With MS-B86bl, we obtain for Sb substituting for Ge (Sb<sub>Ge</sub>) in AuBaGe (P2<sub>1</sub>3) (1 in 8) a density of states within about 0.4 eV of the Fermi energy of 0.460 states/eV per atom.
With GGA-PBEsol, we obtain for Bi substituting for Ge (Bi<sub>Ge</sub>) in Ag<sub>3</sub>Ca<sub>4</sub>Ge (R-3m) (1 in 4) a density of states within about 0.4 eV of the Fermi energy of 0.460 states/eV per atom.
Calculations on a neutral Y vacancy in Y2GaSnGe (P21/m) (30-atom cell) with SOGGA yield a density of states within about 0.4 eV of the Fermi energy of 0.584 states/eV per atom.
With GGA-PBEsol, we obtain for Co<sub>2</sub>MnSn<sub>3</sub> (Cmmm) a density of states within about 0.4 eV of the Fermi energy of 0.708 states/eV per atom, a spin polarization near the Fermi level of -24.04 % and a maximum site-projected spin moment of 2.570 Bohr magnetons.
Calculations on a neutral In vacancy defect (Vac<sub>In</sub>) in Au<sub>2</sub>BiIn (Pm) (24-atom cell) with GGA-PBEsol yield a density of states within about 0.4 eV of the Fermi energy of 0.399 states/eV per atom.
With r2SCAN+D3(BJ), we obtain for Cl substituting for Se (6-fold site) in As8Se3 (R-3m) (1 in 12) a density of states within about 0.4 eV of the Fermi energy of 0.211 states/eV per atom.
Calculations on Hf4Mo3 (C2/m) with HISS yield a density of states within about 0.4 eV of the Fermi energy of 0.768 states/eV per atom.
Calculations on Pd6InSb (I4/mmm) with GGA-PBEsol yield a density of states within about 0.4 eV of the Fermi energy of 0.519 states/eV per atom and a max. Γ phonon freq. (computed cell) of 189.2 cm^-1.
Calculations on Cu3AsSe4 (I-42m) with N12 yield a density of states within about 0.4 eV of the Fermi energy of 0.344 states/eV per atom.
Calculations on TaRu3 (P63/mmc) with HISS yield a density of states within about 0.4 eV of the Fermi energy of 0.792 states/eV per atom.
Calculations on a neutral In-on-Sc antisite in MgSc2InN (P4/mmm) (30-atom cell) with r2SCAN+D3(BJ)-ATM yield a density of states within about 0.4 eV of the Fermi energy of 0.213 states/eV per atom.
With OFR2, we obtain for Ag substituting for Ti (Ag<sub>Ti</sub>) in MoSbTi<sub>2</sub> (P4/mmm) (1 in 16) a density of states within about 0.4 eV of the Fermi energy of 0.687 states/eV per atom.
With MS2, we obtain for a neutral Cu vacancy defect (Vac<sub>Cu</sub>) in Cu<sub>4</sub>MgTi (F-43m) (24-atom cell) a density of states within about 0.4 eV of the Fermi energy of 0.677 states/eV per atom.
With r²SCAN, we obtain for Cd substituting for Cu (Cd<sub>Cu</sub>) in CuAl<sub>2</sub>O<sub>4</sub> (copper aluminate) (I4<sub>1</sub>/amd) (1 in 4) (remark: doubtful: the cells may differ in a second way, such as a distortion that only some of them made, so their differences needn't come from the stated change) a density of states within about 0.4 eV of the Fermi energy of 0.124 states/eV per atom.
With GGA-PBEsol, we obtain for Cd substituting for Al (Cd<sub>Al</sub>) in AlBa<sub>3</sub>O<sub>5</sub> (I4/mcm) (1 in 8) a density of states within about 0.4 eV of the Fermi energy of 0.848 states/eV per atom.
With GGA-PBEsol, we obtain for Hf substituting for Ru (Hf<sub>Ru</sub>) (site 1 of 2) in 9R-barium ruthenate (R-3m) (1 in 6) a density of states within about 0.4 eV of the Fermi energy of 0.553 states/eV per atom.
Calculations on a neutral Zn-on-Ir antisite (Zn<sub>Ir</sub>) (next to 8 Ir and 4 Zn) in CuIr<sub>2</sub>Zn (P4mm) (32-atom cell) with GGA-PBEsol yield a density of states within about 0.4 eV of the Fermi energy of 0.672 states/eV per atom.
Calculations on Rh3NiAl6 (P3m1) with vdW-DF3-opt2 yield a density of states within about 0.4 eV of the Fermi energy of 0.466 states/eV per atom.
With rev-vdW-DF2, we obtain for Ag substituting for In in rock-salt InAs (Fm-3m) (1 in 16) a density of states within about 0.4 eV of the Fermi energy of 0.525 states/eV per atom.
Calculations on a neutral Ag vacancy defect (Vac<sub>Ag</sub>) in AgPdSc<sub>2</sub> (Fm-3m) (32-atom cell) with MS-B86bl yield a density of states within about 0.4 eV of the Fermi energy of 0.739 states/eV per atom.
Calculations on Al<sub>7</sub>La<sub>3</sub>Mg<sub>2</sub> (R-3m) with r²SCAN yield a density of states within about 0.4 eV of the Fermi energy of 0.408 states/eV per atom.
With GGA-PBEsol, we obtain for a neutral Te vacancy defect (Vac<sub>Te</sub>) (site 2 of 2) in GaSb<sub>3</sub>Te<sub>4</sub>Y<sub>8</sub> (R-3m) (32-atom cell) a density of states within about 0.4 eV of the Fermi energy of 0.383 states/eV per atom.
Calculations on Ru substituting for Pt (Ru<sub>Pt</sub>) in L12 CrPt<sub>3</sub> (Pm-3m) (1 in 24) with r²SCAN (remark: doubtful) yield a density of states within about 0.4 eV of the Fermi energy of 1.038 states/eV per atom, a spin polarization near the Fermi level of 45.80 %, a total spin moment m<sub>s</sub> of the cell of 21.88 Bohr magnetons and a maximum site-projected spin moment of 3.188 Bohr magnetons.
With N12, we obtain for Ni substituting for Ag (Ni<sub>Ag</sub>) (5-fold site) in Ag<sub>3</sub>PdSb<sub>4</sub>Sr<sub>2</sub> (P-4m2) (6.67% Ni) a density of states within about 0.4 eV of the Fermi energy of 0.407 states/eV per atom.